orthorhombic In2TeS(100) surface [Pmn2_1, No. 31], slab thickness = 6.3 Å by r2SCAN+rVV10 -> electron affinity χ 4.78 eV
orthorhombic Pb2Cs2Cl5F [Amm2, No. 38] by DFT (PBE) -> directionally averaged hole effective mass (harmonic mean) 0.307 mₑ, excess enthalpy over a mechanical mixture of Amm2 CsPbF3 and Amm2 CsPbCl3 0.034 meV/atom
tetragonal HfC [I4/mmm, No. 139], nitrogen-for-carbon substitution, +0.5% biaxial strain in the (001) plane, 1/16 doping by DFT (PBEsol) -> lattice constant a 3.272 angstrom, c-axis length 4.588 angstrom, mean distance between the dopant and its 6 nearest neighbours 2.312 angstrom, ΔV_atom/V_atom -0.178 %
trigonal GaIn2PAs2 [P3m1, No. 156] by DFT (PBEsol) -> lattice constant a 4.156 angstrom, c-axis length 10.21 angstrom, volumetric mass density 5.222 g/cm3, avg. NN distance rNN 2.506 angstrom, shortest interatomic distance 2.448 angstrom
trigonal CoMnS2(10-10) surface [P-3m1, No. 164], slab thickness = 8.5 Å by PET-OMat-S (machine-learned potential) -> surface energy σ 0.53 J/m^2
cubic LiNaSe(110) surface [F-43m, No. 216], slab thickness = 9.2 Å by HSE06@PBE (remark: doubtful: the cells may differ in a second way, such as a distortion that only some of them made, so their differences needn't come from the stated change) -> ionization potential (IP) 5.06 eV
Sc4HfZrO10 [Amm2] by SevenNet-0 (machine-learned potential) -> bulk modulus K 151 GPa
orthorhombic Al3Ag [Cmmm, No. 65], indium-for-aluminum substitution (next to 4 Ag and 8 Al), 1 of 24 replaced by DFT (PBEsol) -> lattice constant a 5.674 angstrom, unit-cell edge length b 8.044 angstrom, c-axis length 2.897 angstrom, mean distance between the dopant and its 12 nearest neighbours 2.922 angstrom, ΔV_atom/V_atom 1.510 %
orthorhombic MoWS4 [Pmma, No. 51], freestanding sheet, 3 ML by optB88-vdW -> ionization potential (IP) 5.57 eV
cubic AlMn3Ir4 [Im-3m, No. 229], germanium-for-manganese substitution, 1 of 12 replaced by DFT (r2SCAN) (remark: doubtful: it includes the strain energy of another functional's geometry) -> substitutional energy 0.11 eV
pyrite-type CdS2(001) surface [Pa-3, No. 205], slab thickness = 6.3 Å by PBE+rVV10L (remark: doubtful: it includes the strain energy of another functional's geometry) -> surface energy σ 0.32 J/m^2
monoclinic In3Sc2YN6(100) surface [C2/m, No. 12], slab thickness = 7.0 Å by DFT (PBE) -> electron affinity χ 3.07 eV
Zn2SeTe [P2] by MACE-MPA-0 (machine-learned potential) -> bulk modulus K 58 GPa
tetragonal ZrHfSi2O8 [I-4, No. 82], germanium-for-silicon substitution (site 1 of 2), 1 of 4 replaced by MACE-MPA-0 (machine-learned potential) -> substitutional energy 3.15 eV
tetragonal ZrHfGe2O8 [I-4, No. 82], neutral germanium vacancy (site 2 of 2), periodic cell with 24 atoms by DFT (PBEsol) -> net μ_spin per cell 4 μB, largest on-site spin moment 0.638 μB
orthorhombic NbTiO4(010) surface [Cmmm, No. 65], slab thickness = 6.8 Å by DFT (PBEsol) -> work function 4.17 eV
Ti2CS [P63/mmc], Hf substituting for Ti, 1 in 16 by DFT (r2SCAN) -> lattice constant a 3.219 angstrom, c-axis length 11.29 angstrom, mean distance between the dopant and its 3 nearest neighbours 2.231 angstrom, ΔV_atom/V_atom 1.336 %
tetragonal Zr2N [P4_2/mnm, No. 136] by DFT (r2SCAN) -> lattice constant a 5.415 angstrom, c-axis length 3.305 angstrom, volumetric mass density 6.732 g/cm3, avg. NN distance rNN 2.271 angstrom, shortest interatomic distance 2.271 angstrom
trigonal GeSi3 [P3m1, No. 156], arsenic-for-silicon substitution (site 5 of 9), 1 of 27 replaced by MACE-MPA-0 (machine-learned potential) -> substitutional energy 0.14 eV
tetragonal Al4CoRhRu2 [P4/mmm, No. 123], molybdenum-for-ruthenium substitution, with 25% molybdenum by revPBE -> density of states within about 0.4 eV of the Fermi energy 0.550 states/eV per atom, spin polarisation near the Fermi level -8.92 %, net μ_spin per cell 2.203 μB, largest on-site spin moment 0.986 μB
YSc2N3 [P-3m1] by DFT (PBE) -> bulk modulus K 181 GPa
Al2AsI [Cm] by rVV10 -> average nearest-neighbor distance for aluminum atoms 2.523 angstrom
cubic spinel In2CdO4, neutral cadmium vacancy, periodic cell with 28 atoms by DFT (r2SCAN) -> mean radial shift ⟨Δr⟩ of the defect's first neighbours (negative if inward) 0.114 angstrom, maximum host-atom displacement 0.127 angstrom
Y2TaNbO8 [P-1] by SCAN (remark: doubtful: it includes the strain energy of another functional's geometry) -> enthalpy of formation -3.48 eV/atom